{"compound": "ilmenite-type zinc metatitanate", "space_group": "R-3", "method": "DFT-HSE06", "volume [Å³/atom]": 10.4}
{"compound": "TiRe2S4Se2", "space_group": "P3m1", "system": "at 2 GPa", "method": "DFT (LDA)", "density of states within about 0.2 eV of the Fermi level [states/eV per atom]": 0.622}
{"compound": "Ni6MnMo", "space_group": "P-6m2", "method": "DFT-HSE06", "remark": "doubtful: the cell isn't fully relaxed", "formation energy [eV/atom]": -0.02}
{"compound": "RhKCs2F6", "space_group": "Fm-3m", "method": "DFT-PBEsol", "formation energy [eV/atom]": -2.44}